β-Si3N4, C at the Si position adjacent to a N-site vacancy, q = -1, 3-fold coordinated N site, host N–Si bond lengths 1.73–1.74 Å
functional: r²SCAN
remark: the vacancy's electrons may be shared out unevenly
Bader charge of one N atom 2.0 Å from the defect center: -1.92 e
average Bader charge of 2 N atoms 2.1 Å from the defect center: -1.92 e
Bader charge of one Si atom 2.1 Å from the defect center: 2.21 e
Bader charge of one Si atom 2.2 Å from the defect center: 2.30 e
Bader charge of one N atom 2.8 Å from the defect center: -2.29 e
average Bader charge of 2 N atoms 2.9 Å from the defect center: -2.29 e